Simulation summary

formula	symmetry	system	functional	remark	result
CoPd2Ge8	P-1	-	DFT (r2SCAN)	-	mean atomic volume 17.7 Å^3/atom
TiV$_3$(001) surface	P4/nmm	12.5 Å slab	vdW-DF-C09	-	computed band gap E$_g$ 0.00 eV
Ti3RhPt2	P4/mmm	-	HISS	-	average DOS within approximately ±0.2 eV of the Fermi level 0.633 states/eV per atom
Y$_5$HfP$_6$	C2/m	-	MACE-MPA-0 (machine-learned potential)	-	modulus of rigidity (Hill average) 68.44 GPa; modulus of elasticity (Hill average) 166.7 GPa; ν$_H$ 0.218; aggregate compressional wave velocity V$_P$ 6.085 km s⁻¹; shear sound speed (polycrystalline) 3.654 km s⁻¹; elastic Debye temperature θ$_D$ 430.6 K
Ti$_3$Pt$_4$Si$_4$	C2/m	-	DFT (PBEsol)	-	average DOS within approximately ±0.4 eV of the Fermi level 0.554 states/eV per atom
Sc$_2$Cu$_2$Sn(100) surface	Cmmm	8.3 Å slab	hybrid DFT (HSE06)	doubtful: it includes the strain energy of another functional's geometry	γ$_{surf}$ 1.59 J/m^2
ordered InP$_{0.75}$As$_{0.25}$	Pmm2	tin at the arsenic position, substitution level 1/4	hybrid DFT (HSE06)	doubtful: it includes the strain energy of another functional's geometry	substitution energy 2.16 eV
BiNbO$_4$(110) surface	Cmc2$_1$	11.3 Å slab	hybrid DFT (HSE06)	-	valence band maximum below the vacuum level 7.32 eV
NiSiP$_2$	P3m1	gallium at the silicon position, substitution level 1/9	PET-OMAD-S (machine-learned potential)	-	substitution energy 0.18 eV
HfTiAl2	P4/mmm	neutral Ti-on-Hf antisite, 32-atom cell	DFT (r2SCAN)	-	average outward displacement of the defect's nearest neighbors -0.033 Å; greatest distance moved by any host atom 0.037 Å
YSI	-	two-dimensional structure	hybrid DFT (HSE06)	-	valence band maximum below the vacuum level 7.32 eV
VMoC	P3m1	-	MACE-MPA-0 (machine-learned potential)	-	mean atomic volume 11.7 Å^3/atom
La$_2$PdAl$_6$	-	thin (10$\bar{1}$0)-oriented layer, ca. 10 Å thick, in the ordered crystal's own setting, outermost Al sites occupied by In	DFT (PBEsol)	-	average DOS within approximately ±0.2 eV of the Fermi level 0.488 states/eV per atom
Sn$_3$AsTe$_2$	I4/mmm	-	hybrid DFT (HSE06)	doubtful: it includes the strain energy of another functional's geometry	enthalpy of formation -0.13 eV per atom
NaAg$_2$AsO$_4$(100) surface	I$\bar{4}$2m	9.9 Å slab	r2SCAN+D3(BJ)-ATM	-	γ$_{surf}$ 0.81 J/m^2
SbAt$_3$	R$\bar{3}$	-	v2-sregTM	-	hole eff. mass (directional harmonic avg.) 0.707 m_e
W$_3$CrB$_4$	P1	carbon at the boron position (site 4 of 4), substitution level 1/16	hybrid DFT (HSE06)	doubtful: the cell isn't fully relaxed	average DOS within approximately ±0.4 eV of the Fermi level 0.296 states/eV per atom
InGa$_2$TeSe$_2$	Cm	-	MACE-MPA-0+D3(BJ) (machine-learned potential)	-	frequency of the lowest Γ-point optical mode (negative values denote imaginary frequencies) 43.25 1/cm
Ta$_5$Co(010) surface	Cmmm	13.3 Å slab	DFT (PBEsol)	-	work function 4.71 eV
Ca$_2$AlF$_8$(100) surface	C2/m	13.1 Å slab	hybrid DFT (HSE06)	-	work function 8.59 eV
V$_2$CrCo(110) surface	P4/mmm	4.1 Å slab	DFT (PBEsol)	-	γ$_{surf}$ 2.83 J/m^2
ordered Cd$_{0.8}$Hg$_{0.2}$O(100) surface	C2/m	9.6 Å slab	hybrid DFT (HSE06)	doubtful: it includes the strain energy of another functional's geometry	γ$_{surf}$ 1.45 J/m^2
Mg4Pt2GaSi	P-6m2	neutral Pt vacancy (next to 3 Ga), 32-atom cell	DFT (r2SCAN)	-	average DOS within approximately ±0.4 eV of the Fermi level 0.200 states/eV per atom
ordered Ga$_{0.5}$Al$_{0.5}$As$_{0.5}$Sb$_{0.5}$	R3m	zinc at the gallium position (next to 4 As), substitution level 1/8	DFT (LDA)	-	computed energy gap between occupied and unoccupied states 0.000 eV